DFT results

1. α-quartz SiO2 (P3221), Hf on Si's site next to S on O's site, charge +1, spin 1/2, about C1 symmetry, nucleus: S with 1 Si at 2.13 Å and 1 Hf at 2.74 Å, part of the defect and with the most spin: DFT-HSE06 (remark: the isotropic part lacks core polarization) smallest-magnitude principal component of A(³³S) -63.3 MHz, intermediate-magnitude principal value of the ³³S hyperfine tensor -65.0 MHz, ³³S principal hyperfine coupling constant of largest magnitude 188 MHz
2. monoclinic HfO2 (P21/c), S on O's site next to Si on Hf's site, charge -1, spin 1/2, on the O site with 4 Hf at a mean 2.20 Å, about C1 symmetry, nucleus: S with 1 Si at 2.26 Å and 3 Hf at 2.46 to 2.50 Å, part of the defect, 2.26 Å from the atom with the most spin: DFT-HSE06 (remark: this charge is never the stable one; the isotropic part lacks core polarization) smallest-magnitude principal component of A(³³S) 120 MHz, intermediate-magnitude principal value of the ³³S hyperfine tensor 121 MHz, ³³S principal hyperfine coupling constant of largest magnitude 134 MHz